RPBE ΔSCF on r2SCAN+rVV10 geometries predicts that a surface Mo atom (bonded to 10 Mo, and to N and C of the adsorbate; 0.1 Å above the adsorbate-free surface's top heavy atom) beside intact adsorbed 1,2,4-triazole on clean Mo(110) surface (coverage 0.89 × 10¹⁴ cm⁻²) (remark: its lab check passed, but had no case like this) has a core-level Mo 3d5/2 binding energy (from the Fermi level, calibrated to one measured line) of 227.93 eV and a core-level Mo 3d5/2 binding-energy shift (relative to the substrate's own line) of 0.03 eV.